DFT results

Compound & Space group & Case & Functional & Remark & Result \\
\hline
AlSi7C8 & F-43m & - & r2SCAN meta-GGA & - & least plasma energy over polarisations 2.69 eV; ratio of the second-greatest to the greatest of the three principal plasma energies 1; share of sunlight that a flat surface absorbs 72 %; transmittance of daylight through a film 10 nm thick 94 %; plasmonic quality −ε1/ε2 at 633 nm 0.00; reflectance at 633 nm 7 % \\
MoZn2 & P63/mmc & (11-22) surface & r2SCAN meta-GGA & - & work function 4.45 eV \\
calcium hydroxybromide & P6$_3$mc & - & r2SCAN+rVV10 & - & density 3.33 g/cm³; energy above competing phases 23 meV/atom; cohesive energy 4.40 eV/atom \\
LiMgMn$_2$GeAs (001) surface & P4/nmm & - & r2SCAN meta-GGA & - & surface energy 0.51 J/m2 \\
TiNb$_2$Se (001) surface & P4/nmm & - & r2SCAN meta-GGA & - & surface energy 0.07 J/m2 \\
BiSc$_2$Te$_2$ & R$\bar{3}$m & - & r2SCAN meta-GGA & - & density 5.92 g/cm³; energy above competing phases 155 meV/atom; cohesive energy 4.01 eV/atom; states at Fermi level 0.29 per eV per atom \\
La$_{13}$Bi$_{11}$O$_{24}$Se$_{12}$ (011) surface & Amm2 & - & r2SCAN meta-GGA & - & surface energy 0.68 J/m2 \\
Pt$_2$Te & Cmcm & - & r2SCAN+D4 & - & net magnetic moment 0.00 μB/atom \\
CdIn & P6$_3$/mmc & - & r2SCAN+rVV10 & - & net magnetic moment 0.00 μB/atom \\
CaRu$_2$H$_6$ & Pnma & - & HSE06 hybrid DFT & - & volume 8.1 Å³/atom \\
Ruddlesden–Popper Sr3V2O7 & I4/mmm & - & r2SCAN meta-GGA & - & formation energy -3.04 eV/atom \\
Si$_4$N$_5$ & C2/m & - & r2SCAN meta-GGA & - & shear modulus 89 GPa; Young's modulus 224 GPa \\
LaPb$_3$O (001) surface & P4/nmm & - & r2SCAN meta-GGA & - & surface energy 0.17 J/m2 \\
Sc2TcAu & Fm-3m & spin-orbit: if heavy & the Boltzmann equation for a metal (r2SCAN, scaled by Ziman's formula, with PBEsol's spin-orbit correction) & - & phonon-limited resistivity at 77 K by Ziman's formula in r2SCAN, with any correction for spin-orbit coupling 1.23 μΩ cm \\
NaGa3SnP4 & P3m1 & temperature: 300 & HSE06 hybrid DFT & - & lattice thermal conductivity along c at 300 K by the Boltzmann equation in HSE06 1.33 W/(m K) \\
Sr$_2$CeS$_4$ & Pbam & - & r2SCAN+rVV10 & - & bulk modulus 54 GPa \\
Y$_4$ON$_3$ & Pm$\bar{3}$m & - & r2SCAN meta-GGA & - & bulk modulus 170 GPa \\
ZnTiMoO$_6$ & R3 & - & HSE06 hybrid DFT & - & formation energy -2.19 eV/atom \\
InAlTe$_3$ & Cc & - & r2SCANh & - & formation energy -0.54 eV/atom \\
MgNbB$_4$ (112) surface & Immm & - & r2SCAN meta-GGA & - & surface energy 2.56 J/m2 \\
Zr$_7$N$_8$ & Fm$\bar{3}$m & - & r2SCAN meta-GGA & - & formation energy -1.87 eV/atom \\
SrCa3Al4Si4 & P-6m2 & - & anisotropic Eliashberg theory in r2SCAN & - & superconducting temperature by anisotropic Eliashberg theory in r2SCAN 6.7 K \\
monoclinic caesium tetraiodocadmate & P2$_1$/m & - & r2SCAN+rVV10 & - & bulk modulus 10 GPa \\
Zn$_3$BeSe$_4$ & R3m & - & r2SCAN meta-GGA & - & density 5.06 g/cm³; energy above competing phases 31 meV/atom; cohesive energy 3.13 eV/atom \\
NiCu$_5$Be$_2$ & P4/mmm & - & r2SCAN meta-GGA & the magnetic order is undecided & largest atomic moment 0.24 μB; magnetisation 0.03 T; size of the spin polarisation at Fermi level 1 %; lead of parallel spins over the best other order 0.0 meV per magnetic atom \\
Pt$_5$Si$_3$ (101) surface & Pbam & - & r2SCAN meta-GGA & perhaps lowered by a distortion & surface energy 1.19 J/m2 \\
tetragonal strontium magnesium tungstate & - & - & r2SCAN+U & - & formation energy -3.01 eV/atom \\
tantalum(III) fluoride & Pm$\bar{3}$m & - & r2SCAN+rVV10 & - & formation energy -2.70 eV/atom \\
TlCu3S2 & P-3m1 & - & r2SCAN meta-GGA & - & net magnetic moment 0.00 μB/atom \\
iridium(VI) oxide (10$\bar{1}$1) surface & R$\bar{3}$c & - & r2SCAN meta-GGA & - & surface energy 1.19 J/m2 \\
BaW$_6$O$_{12}$ & R$\bar{3}$ & - & r2SCAN meta-GGA & - & volume 12.6 Å³/atom \\
As$_3$Te$_4$ & R$\bar{3}$m & - & phonons alone in PBEsol, at 300 K & - & mean free path of electrons at 300 K 4.0 nm \\